Within DFT (PBEsol), O9Pb3SnTi2 in P4/mmm is found to have a formation enthalpy of -2.1 eV/atom. Within PET-OMat-S (machine-learned potential), WAl in P4/mmm is found to have a formation enthalpy of 0.1 eV/atom. Within DFT (PBEsol), Mo2N in P-31m is found to have a formation enthalpy of -0.4 eV/atom. Experiment gives Mo2N (phase not stated) a formation enthalpy of -19.5 kcal/mol (298.15 K, combustion calorimetry). HfS2Se2V in P-3m1 was studied in DFT-LDA (remark: doubtful: it includes the strain energy of another functional's geometry), where its formation enthalpy equals -1.1 eV/atom.